DFT results

Formula & Case & Theory & Remark & Reacting H-Cl distance at the transition state [Å] & Reacting Mo-O distance at the transition state [Å] & Reacting O-H distance at the transition state [Å] & Reacting Mo-Cl distance at the transition state [Å] \\
\hline
amorphous Al$_{2}$O$_{3}$ surface with an OH density of 7.2 nm⁻² & reaction O-H* + MoO2Cl2 → O-MoO2Cl* + HCl at a full inhibitor layer of ethanol (bound by EtOH + OH* → C2H5O* + H2O; 5.4 per nm²), 1.11 nm² cell & r2SCAN+rVV10 & one patch of a glass that a learned potential made; the slab has a lower form & 1.45 & 2.19 & 1.35 & 3.08 \\
amorphous SiO2 with 4.1 OH per nm² & reaction O-H* + MoOCl4 → O-MoOCl3* + HCl at a full inhibitor layer of (dimethylamino)trimethylsilane (bound by SiMe3(NMe2) + H* → SiC3H9* + C2H7N; 2.8 per nm²), less one molecule per cell,, 1.45 nm² cell & r2SCAN+rVV10 & one patch of a glass that a learned potential made; the slab has a lower form & 1.53 & 2.03 & 1.22 & 2.85 \\